First-principles data

Q: What does r2SCAN+rVV10 give for the point defect Li_Bi (next to 6 Te) in sulphotsumoite (Bi3Te2S) (sublattice concentration 1/18)?
A: The lattice constant a is 4.270 Å, the lattice constant c is 23.86 Å, the mean distance from the doped site to its 6 nearest neighbours is 3.029 Å and the change in volume per atom is -2.172 %.